At the HSE level, MnInF$_{6}$ [R$\bar{3}$m, #166] shows a computed band gap of 0.00 eV.

According to HSE, Ta3Zr3VBi2 [P-62m] has a computed band gap of 0.00 eV.

According to GGA-PBEsol, YTe [P63/mmc] (on the lattice of ScTe) has a computed band gap of 0.00 eV. In experiments on unstrained YTe (Fm-3m), the band gap is 0 eV (a metal, no gap).

At the QSGW level, Sc$_{2}$S$_{2}$Te [Immm, #71] shows a computed band gap of 2.27 eV.

At the HSE level, Ca$_{2}$In [Cmcm, #63] (under an applied pressure of 1.5 GPa) shows a computed band gap of 0.00 eV.

According to HSE, MgCdZn$_{4}$Se$_{6}$ [P3m1, #156] has a computed band gap of 1.99 eV.

At the HSE06+D3 level, ordered Ga$_{0.625}$Al$_{0.375}$Se$_{0.625}$S$_{0.375}$ [P3m1, #156] (under uniaxial strain of -0.75% in the [1$\bar{1}$00] direction) shows a computed band gap of 1.89 eV.

At the B3LYP level, BaSnF6 [Fm-3m] (-1.6% biaxial strain in the (111) plane) shows a computed band gap of 8.30 eV.